Calculated properties

Formula & Symmetry & System & Method & Result \\
\hline
CuSi2P3 & Cmc21 & - & HSE06+D3 & computed smallest direct gap 1.65 eV; density ρ 3.40 g/cc; energy above the convex hull of competing phases 9 meV per atom \\
zirconium aluminum carbide (Zr2Al4C5) & R-3m & (0001) surface plane & r2SCAN meta-GGA & surface energy σ 1.2 J/m2 \\
Cd2SnSF4 & R-3m & - & r2SCAN meta-GGA & bulk modulus B_0 88 GPa \\
TaTeSe & Cm & - & r²SCAN+D4 & density ρ 8.67 g/cc; energy above the convex hull of competing phases 2 meV per atom; total DOS at the Fermi energy 0.34 per eV per atom \\